Simulation summary

r²SCAN run on non-crystalline InGaZnO4, Zn atom (bonded to 4 O; 3.94 Å from the defect) at an O vacancy (charge +2; the missing O was bonded to 1 Ga and 2 Zn; nearest metals Zn at 2.2 Å, Ga at 2.5 Å, Zn at 2.8 Å, Ga at 3.1 Å and Ga at 3.5 Å) (remark: such values missed their lab check; a learned potential made the glass) finished: ⁶⁷Zn NQCC (C_Q) = 32.0 MHz, asymmetry parameter η of the electric field gradient tensor = 0.17